{"compound": "tetragonal Rb3Nb(O2)4", "space_group": "I-42m, No. 121", "method": "r2SCAN", "equilibrium crystal shape (ECS) elongation": 1, "flatness of the equilibrium crystal shape": 1.1, "proportion of the equilibrium particle surface occupied by the dominant facet type [%]": 56, "average surface energy of the equilibrium crystal shape [J/m2]": 0.35, "formation energy ΔE_f for a 5 nm crystallite [eV per atom]": -1.482, "sphericity (Wulff construction)": 0.94}